Calculated properties

Compound, Case, Method, Remark, "Mean ICOHP of the intact back bonds to Ge, Si before the modification (surface Si bonded to 1 O of the added atoms) [eV]", "Mean ICOHP of the intact back bonds to Ge, Si after the modification (surface Si bonded to 1 O of the added atoms) [eV]"
6.5 O atoms nm⁻² on initially bare Si₀.₅Ge₀.₅(100) with p(2×2) buckled dimers, 1.23 nm² cell, r2SCAN+rVV10, "a rebuilt layer, which a real surface needn't reach; from a provisional projection; one random arrangement of the alloy", -5.36, -5.05